With GGA-PBE, we obtain for Pb2BiTaO6 (space group P4/mmm) a volume of 15.7 Å³ per atom.

With GFN1-xTB (tight binding), we obtain for PbSi<sub>5</sub>C<sub>6</sub> (space group P3m1, #156) a calculated smallest direct gap of 2.501 eV.

With HSEsol, we obtain for Mg<sub>4</sub>TiN<sub>4</sub> (space group P-43m, #215) (constrained to the Mg<sub>4</sub>ZrN<sub>4</sub> lattice) a calculated smallest direct gap of 3.608 eV.

Calculations on 2H-NbTe2 (space group P63/mmc) with r2SCAN+D3(BJ) yield an elastic constant C33 of 51.55 GPa, an elastic constant C44 of 9.77 GPa and a Poisson's ratio (Hill average) of 0.264.

With DFT-LDA, we obtain for ZnSiN2 (space group P-6m2) a volume of 11.0 Å³ per atom.

With PET-MAD-S 1.6 (machine-learned potential), we obtain for YPd<sub>2</sub>Si<sub>2</sub> (space group I4/mmm, #139) a volume of 16.9 Å³ per atom.

Calculations on rock-salt calcium telluride (uniaxially strained by +2% along [001], zero transverse strain) with PET-MAD-S 1.6 (machine-learned potential) (remark: without LO-TO splitting) yield a top optical phonon of 159 cm⁻¹.

Calculations on InAlSb<sub>2</sub> (space group Pmn2<sub>1</sub>, #31) ((100)-plane biaxial strain: +0.75%) with LAK yield a calculated band gap of 0.99 eV.

With GGA-PBEsol, we obtain for IrTe<sub>2</sub> (iridium ditelluride) (space group C2/m, #12) (+2% biaxial strain in (001), no Poisson relaxation) a density of states within about 0.2 eV of the Fermi level of 0.212 states/eV per atom, an energy relative to the unstrained cell of 15.78 meV/atom and a mean in-plane stress, positive in tension of 5.134 GPa.

With GFN1-xTB (tight binding), we obtain for W<sub>4</sub>S<sub>7</sub>Se (space group P3m1, #156) (uniaxially strained by -1% along [11-20]) (remark: doubtful: it relaxed to a cell whose proportions differ from the given one's by over 8%) a volume of 17.1 Å³ per atom.

Calculations on Ga<sub>3</sub>AlPAs<sub>3</sub> (space group Cm, #8) with PET-OMAD-S (machine-learned potential) yield an energy of formation of -0.36 eV per atom.

Calculations on a freestanding sheet of Ge<sub>2</sub>S<sub>2</sub>TeSe (strained +1.6% along both in-plane axes) with DFT-LDA (remark: doubtful) yield a work function of 5.18 eV.

Calculations on V<sub>2</sub>O<sub>2</sub>Te (space group I4<sub>1</sub>md, #109) (under 5 GPa pressure) with GGA-PBEsol yield a calculated band gap of 0.00 eV.

With r2SCAN meta-GGA, we obtain for In<sub>2</sub>Ga<sub>2</sub>AlN<sub>5</sub> (space group I-4m2, #119) (remark: doubtful: it includes the strain energy of another functional's geometry) an energy relative to the Imm2 order of 2.519 meV/atom.

With GGA-PBEsol, we obtain for a sheet of InGaSe2 a lowest optical phonon at the zone centre (negative if imaginary) of 44.32 cm⁻¹.

Calculations on Pd<sub>3</sub>Cd<sub>3</sub>Al<sub>2</sub> (space group Pmm2, #25) with PET-OMat-S (machine-learned potential) (remark: without LO-TO splitting) yield a top optical phonon of 278 cm⁻¹.